Simulation summary

Compound & Symmetry & Theory & Relative coherence contribution to the lattice thermal conductivity at 300 K (r2SCAN+U) [%] & Mean phonon Γ/ω (r2SCAN+U, 300 K) [%] \\
\hline
SrNb₄VO₁₂ & P1, triclinic & Boltzmann equation in r2SCAN+U & 17 & 2.8 \\